[r2SCAN] IrYBN in P4/nmm, tetragonal: B–N nearest-neighbor distance = 1.50 Å, Ir–B nearest-neighbor distance = 2.19 Å, Y–N nearest-neighbor distance = 2.27 Å
[r2SCAN] Ga₂CoZr₆ in P6̄2m, hexagonal: 11 component of the elastic stiffness tensor in Voigt notation = 189 GPa, 12 component of the elastic stiffness tensor in Voigt notation = 74.3 GPa, 13 component of the elastic stiffness tensor in Voigt notation = 78.4 GPa, 33 component of the elastic stiffness tensor in Voigt notation = 183 GPa, 44 component of the elastic stiffness tensor in Voigt notation = 56.7 GPa
[r2SCAN] LiSi₂N₃ in Cmc2₁, orthorhombic: 44 component of the elastic stiffness tensor in Voigt notation = 146 GPa, 55 component of the elastic stiffness tensor in Voigt notation = 113 GPa, 66 component of the elastic stiffness tensor in Voigt notation = 116 GPa
[r2SCAN] V₂ZrSrO₈ in P3̄m1, trigonal: electron DOS effective mass = 2.4 m_0, electron effective density of states (Nc) at room temperature = 9.3e+19 per cm³, energy separation to the next conduction band = 0.00 eV, effective mass of a hole (m*h) = 2.2 m_0, mh* (DOS) = 3.8 m_0, effective density of states at the valence band edge at room temperature = 1.9e+20 per cm³